* a-InGaZnO4 (cooling rate 270 K/ps), O atom (bonded to 2 In and 1 Ga; to 2 In, 1 Ga and 1 Zn without the defect; 2.10 Å from the defect) at interstitial H (charge +1; as a hydroxyl; nearest metals Zn at 2.5 Å, Ga at 2.6 Å, In at 2.6 Å, Zn at 2.9 Å and In at 3.1 Å): LAK on r2SCAN geometries (remark: such values missed their lab check; a learned potential made the glass) electric quadrupole coupling constant C_Q of the O-17 nucleus 3.62 MHz
* amorphous In2O3, O atom (bonded to 3 In at 2.07 to 2.12 Å), defect-free, quenched sample 1: HSE06 on r2SCAN geometries (remark: such values missed their lab check; a learned potential made the glass) electric quadrupole coupling constant C_Q of the O-17 nucleus 5.90 MHz
* Ga-Zn-O in the amorphous phase (Ga:Zn at. ratio 1:5), O atom (bonded to 1 Ga and 3 Zn; 2.84 Å from the defect) at an O vacancy (charge +2; the missing O was bonded to 1 Ga and 3 Zn; nearest metals Zn at 2.1 Å, Zn at 2.2 Å, Zn at 2.3 Å, Ga at 2.4 Å and Zn at 3.5 Å): r2SCAN (remark: such values missed their lab check; a learned potential made the glass; includes a lasting rearrangement of the glass) electric quadrupole coupling constant C_Q of the O-17 nucleus -4.48 MHz, electric-field-gradient (EFG) asymmetry η 0.62
* amorphous 5:1:3 indium-gallium-zinc oxide, O atom (bonded to 2 In, 1 Ga and 1 Zn at 1.83 to 2.40 Å), undefected host, quenched structure no. 1: r2SCAN (remark: such values missed their lab check; a learned potential made the glass) electric quadrupole coupling constant C_Q of the O-17 nucleus 1.77 MHz, electric-field-gradient (EFG) asymmetry η 0.86
* amorphous 4:1:1 indium-gallium-zinc oxide, O atom (bonded to 3 In and 1 Ga; 3.89 Å from the defect) at interstitial H (charge -1; as a hydroxyl; nearest metals Zn at 2.3 Å, In at 2.5 Å, In at 2.6 Å, In at 2.6 Å and In at 2.8 Å): LAK on r2SCAN geometries (remark: such values missed their lab check; a learned potential made the glass; it may ionize in a larger cell; metals trap two of the electrons, and in HSE06 such forms are almost never as stable as charge +1) electric quadrupole coupling constant C_Q of the O-17 nucleus 2.97 MHz
* amorphous 4:2:3 indium-gallium-zinc oxide, O atom (bonded to 3 In and 1 Zn; 2.42 Å from the defect) at an O vacancy (charge +2; the missing O was bonded to 2 In and 2 Zn; nearest metals In at 2.2 Å, Zn at 2.3 Å, Zn at 2.4 Å, In at 2.5 Å and In at 3.4 Å): LAK on r2SCAN geometries (remark: such values missed their lab check; a learned potential made the glass) electric quadrupole coupling constant C_Q of the O-17 nucleus -3.24 MHz
* amorphous 3:2:1 indium-gallium-zinc oxide, O atom (bonded to 2 In and 1 Ga; 3.95 Å from the defect) at interstitial H (charge -1; as H on metal; nearest metals Zn at 1.8 Å, In at 1.9 Å, Ga at 2.9 Å, Zn at 3.1 Å and In at 3.1 Å): HSE06 on r2SCAN geometries (remark: such values missed their lab check; a learned potential made the glass; usually not the lowest form at this charge) electric quadrupole coupling constant C_Q of the O-17 nucleus 6.13 MHz
* In-Zn-O in the amorphous phase (In:Zn at. ratio 1:1), O atom (bonded to 1 In and 3 Zn; 3.69 Å from the defect) at interstitial H (charge -1; as H on metal; nearest metals Zn at 1.7 Å, In at 1.8 Å, Zn at 2.5 Å, In at 2.8 Å and Zn at 3.3 Å): r2SCAN (remark: such values missed their lab check; a learned potential made the glass; usually not the lowest form at this charge) electric quadrupole coupling constant C_Q of the O-17 nucleus 2.06 MHz, electric-field-gradient (EFG) asymmetry η 0.85
* amorphous In-Ga-Zn oxide (In:Ga:Zn = 2:2:1), O atom (bonded to 2 In and 1 Ga at 1.83 to 2.17 Å), defect-free, quenched sample 6: r2SCAN (remark: such values missed their lab check; a learned potential made the glass) electric quadrupole coupling constant C_Q of the O-17 nucleus 5.07 MHz, electric-field-gradient (EFG) asymmetry η 0.66
* In-Ga-O in the amorphous phase (In:Ga at. ratio 3:1), O atom (bonded to 4 In; 2.69 Å from the defect) at interstitial H (charge +1; as a hydroxyl; nearest metals In at 2.5 Å, In at 2.7 Å, In at 2.7 Å, In at 2.9 Å and In at 3.2 Å): LAK on r2SCAN geometries (remark: such values missed their lab check; a learned potential made the glass) electric quadrupole coupling constant C_Q of the O-17 nucleus -2.29 MHz
* Ga-Zn-O in the amorphous phase (Ga:Zn at. ratio 1:2), O atom (bonded to 2 Ga and 1 Zn at 1.82 to 1.94 Å), undefected host, quenched structure no. 2: r2SCAN with semicore states (remark: such values missed their lab check; a learned potential made the glass) electric quadrupole coupling constant C_Q of the O-17 nucleus 4.57 MHz
* amorphous 10:1:1 indium-gallium-zinc oxide, O atom (of a hydroxyl; neighbours In at 2.07 Å (which has 6 O), In at 2.26 Å (6 O); H at 0.984 Å; 0.98 Å from the defect) at interstitial H (charge +1; as a hydroxyl; nearest metals Ga at 2.4 Å, In at 2.6 Å, In at 2.9 Å, In at 3.1 Å and In at 3.3 Å): HSE06 on r2SCAN geometries (remark: such values missed their lab check; a learned potential made the glass; includes a lasting rearrangement of the glass) electric quadrupole coupling constant C_Q of the O-17 nucleus -5.37 MHz, electric-field-gradient (EFG) asymmetry η 0.73
* amorphous In-Ga-Zn oxide (In:Ga:Zn = 1:2:1), O atom (bonded to 1 In, 1 Ga and 2 Zn at 1.96 to 2.17 Å), defect-free, quenched sample 2: r2SCAN with semicore states (remark: such values missed their lab check; a learned potential made the glass) electric quadrupole coupling constant C_Q of the O-17 nucleus 3.67 MHz
* amorphous 1:3:2 indium-gallium-zinc oxide, O atom (bonded to 2 Ga and 2 Zn; 2.85 Å from the defect) at an O vacancy holding one H (charge +1; as H on metal; the missing O was bonded to 1 Ga and 3 Zn; nearest metals Ga at 1.7 Å, Zn at 2.1 Å, Zn at 2.1 Å, Zn at 2.3 Å and Ga at 3.0 Å): HSE06 on r2SCAN geometries (remark: such values missed their lab check; a learned potential made the glass; the sign means little, as η is near 1) electric quadrupole coupling constant C_Q of the O-17 nucleus 2.58 MHz
* amorphous 2:1:3 indium-gallium-zinc oxide, O atom (bonded to 1 In, 1 Ga and 1 Zn; 3.36 Å from the defect) at an O vacancy holding two H (charge +2; as one H on metal and a hydroxyl; the missing O was bonded to 1 In and 2 Zn; nearest metals Zn at 1.9 Å, In at 2.2 Å, Zn at 2.4 Å, In at 3.1 Å and Zn at 3.6 Å): r2SCAN (remark: such values missed their lab check; a learned potential made the glass) electric quadrupole coupling constant C_Q of the O-17 nucleus 4.58 MHz, electric-field-gradient (EFG) asymmetry η 0.36
* amorphous 1:3:6 indium-gallium-zinc oxide, O atom (bonded to 1 In and 2 Ga; 3.32 Å from the defect) at interstitial H (charge +1; as a hydroxyl; nearest metals Ga at 2.3 Å, Zn at 2.5 Å, In at 2.6 Å, In at 2.9 Å and Ga at 2.9 Å): HSE06 on r2SCAN geometries (remark: such values missed their lab check; a learned potential made the glass) electric quadrupole coupling constant C_Q of the O-17 nucleus 5.40 MHz
* amorphous In-Ga oxide (In:Ga = 1:5), O atom (bonded to 1 In and 2 Ga; 2.83 Å from the defect) at an O vacancy holding one H (charge +1; as H on metal; the missing O was bonded to 3 Ga; nearest metals Ga at 1.8 Å, Ga at 1.8 Å, Ga at 2.2 Å, Ga at 3.5 Å and Ga at 3.9 Å): r2SCAN (remark: such values missed their lab check; a learned potential made the glass) electric quadrupole coupling constant C_Q of the O-17 nucleus 5.01 MHz, electric-field-gradient (EFG) asymmetry η 0.43
* In-Ga-O in the amorphous phase (In:Ga at. ratio 1:1), O atom (bonded to 1 In and 2 Ga at 1.83 to 2.22 Å), undefected host, quenched structure no. 3: HSE06 on r2SCAN geometries (remark: such values missed their lab check; a learned potential made the glass) electric quadrupole coupling constant C_Q of the O-17 nucleus 5.93 MHz
* Ga-Zn-O in the amorphous phase (Ga:Zn at. ratio 2:1), O atom (bonded to 2 Ga and 1 Zn; 3.21 Å from the defect) at an O vacancy (charge 0; the missing O was bonded to 3 Ga; nearest metals Ga at 1.4 Å, Ga at 1.6 Å, Ga at 2.3 Å, Ga at 3.4 Å and Zn at 3.4 Å): LAK on r2SCAN geometries (remark: such values missed their lab check; a learned potential made the glass) electric quadrupole coupling constant C_Q of the O-17 nucleus 5.29 MHz
* amorphous 3:1:2 indium-gallium-zinc oxide, O atom (neighbours Zn at 1.85 Å (which has 4 O), In at 2.05 Å (4 O), In at 2.14 Å (6 O); 3.28 Å from the defect) at an O vacancy holding one H (charge +1; as H on metal; the missing O was bonded to 2 In and 1 Ga; nearest metals In at 2.0 Å, In at 2.4 Å, Ga at 2.4 Å, Ga at 3.2 Å and Zn at 3.5 Å): r2SCAN (remark: such values missed their lab check; a learned potential made the glass) electric quadrupole coupling constant C_Q of the O-17 nucleus 5.06 MHz, electric-field-gradient (EFG) asymmetry η 0.64
* amorphous Ga2O3, O atom (bonded to 3 Ga at 1.85 to 1.91 Å) (the higher in coupling of 2 such), defect-free, quenched sample 1: LAK on r2SCAN geometries (remark: such values missed their lab check; a learned potential made the glass) electric quadrupole coupling constant C_Q of the O-17 nucleus 5.31 MHz
* amorphous 2:1:2 indium-gallium-zinc oxide, O atom (bonded to 2 In and 2 Ga; 2.83 Å from the defect) at an O vacancy holding two H (charge 0; as two H on metals; the missing O was bonded to 1 In, 1 Ga and 2 Zn; nearest metals Zn at 2.0 Å, Zn at 2.0 Å, Ga at 2.5 Å, In at 2.8 Å and Zn at 3.1 Å): HSE06 on r2SCAN geometries (remark: such values missed their lab check; a learned potential made the glass; includes a lasting rearrangement of the glass) electric quadrupole coupling constant C_Q of the O-17 nucleus -2.56 MHz
* amorphous 2:3:1 indium-gallium-zinc oxide, O atom (bonded to 1 In and 2 Ga; 3.65 Å from the defect) at interstitial H (charge -1; as H on metal; nearest metals Ga at 1.8 Å, In at 2.0 Å, Ga at 2.8 Å, Ga at 3.0 Å and Ga at 3.2 Å): HSE06 on r2SCAN geometries (remark: such values missed their lab check; a learned potential made the glass; usually not the lowest form at this charge) electric quadrupole coupling constant C_Q of the O-17 nucleus 6.26 MHz
* amorphous In-Ga-Zn oxide (In:Ga:Zn = 1:1:4), O atom (neighbours Zn at 1.94 Å (which has 4 O), Zn at 1.95 Å (4 O), Zn at 2.01 Å (4 O), Zn at 2.02 Å (3 O); 2.6 Å from the defect) at an O vacancy (charge 0; the missing O was bonded to 1 In and 3 Zn; nearest metals Zn at 1.5 Å, Zn at 1.7 Å, In at 1.9 Å, Zn at 2.5 Å and Zn at 3.6 Å): LAK on r2SCAN geometries (remark: such values missed their lab check; a learned potential made the glass) electric quadrupole coupling constant C_Q of the O-17 nucleus 1.53 MHz, electric-field-gradient (EFG) asymmetry η 0.28